First-principles data

DFT-r2SCAN gives Cd at the Hg position (9-fold site) in CsHg (P-1, triclinic) (site fraction 1/16) a substitution energy of 0.44 eV.
BEEF-vdW gives Ru3Ir2Cu2Al3 (P-1, triclinic) a density of states N(E) averaged over approximately EF ± 0.4 eV of 0.908 states/eV per atom.
DFT (LDA) gives Ba2V3O9 (P21, monoclinic) a theoretical largest spacing between adjacent energy levels near the Fermi level of 1.909 eV and a theoretical ε(lowest unoccupied) − ε(highest occupied) of 0.021 eV.
DFT-HSE06 gives a neutral Sc vacancy (site 1 of 2) in Sc2Te3 (P-1) (30-atom cell) a theoretical largest spacing between adjacent energy levels near the Fermi level of 0.955 eV and a theoretical ε(lowest unoccupied) − ε(highest occupied) of 0.000 eV.
DFT-r2SCAN predicts that the RuFeIrSi(110) surface (F-43m, cubic) (8.3 Å thick film) has a specific surface energy of 2.04 J/m^2.
HSE06+D3(BJ) predicts that Cl at the S position (site 1 of 2) in Pt2S2SeTe (P21/m, monoclinic) (site fraction 1/8) has a theoretical largest spacing between adjacent energy levels near the Fermi level of 0.318 eV and a theoretical ε(lowest unoccupied) − ε(highest occupied) of 0.000 eV.
DFT-r2SCAN predicts that Pd at the Au position in ZrAuGe2 (P4/mmm, tetragonal) (site fraction 1/8) has a lattice parameter a of 4.335 Å, a c-axis lattice parameter of 3.781 Å, a mean dopant–neighbour distance over the 12 closest atoms of 2.888 Å and a ΔV_atom/V_atom of -0.574 %.
DFT-r2SCAN predicts that Sb at the Sn position (next to 4 S and 2 Se) in ZrSnS3Se (C2/m, monoclinic) (site fraction 1/4) has a lattice parameter a of 12.85 Å, a length of lattice vector b of 7.519 Å, a c-axis lattice parameter of 7.407 Å, a mean dopant–neighbour distance over the 6 closest atoms of 2.658 Å and a ΔV_atom/V_atom of 0.621 %.